Simulation summary

Zr3Ta2Ti3Si8 (Pm), neutral Zr vacancy (site 2 of 3), 32-atom cell by HSE12s => density of states within about 0.4 eV of the Fermi energy 0.346 states/eV per atom
SnIn3Cu4 (No. 25) by r2SCAN+SOC => density of states within about 0.4 eV of the Fermi energy 0.304 states/eV per atom
IrMg4Ca (No. 51) by mBEEF => density of states within about 0.4 eV of the Fermi energy 0.481 states/eV per atom
Rh3Al (P4/mbm) by r2SCAN => density of states within about 0.4 eV of the Fermi energy 0.800 states/eV per atom